Simulation summary

AuNiCo6In4 [P3m1] / r²SCAN / volume 15 Å³/atom
YTiPt₆ [P4/mmm, no. 123] / MACE-MPA-0 (machine-learned potential) / volume 17 Å³/atom
In₂BiS [P4/mmm, no. 123] / r²SCAN+SOC / volume 27 Å³/atom
HfRu₃C [Pm3̄m, no. 221], +1.6% biaxial strain in the (110) plane / SevenNet-l3i5 (machine-learned potential) / volume 14 Å³/atom
YZnSn [P63/mmc] / MACE-MPA-0 (machine-learned potential) / volume 23 Å³/atom
MoCr5AlGa [Pmm2], +2.4% biaxial strain in the (001) plane / PET-MAD-S 1.6 (machine-learned potential) / volume 13 Å³/atom
Na6SnS4 [P63mc] / PBEsol / volume 24 Å³/atom
CaPO₃ [R3̄, no. 148] / r²SCAN / volume 10 Å³/atom